CuOTi2Zr [#140] / PBEsol+DMFT / largest lasting moment of a d shell in the paramagnet: 0.290 μB / largest instantaneous moment of a d shell: 1.625 μB / mass enhancement of the quasiparticles: 1.281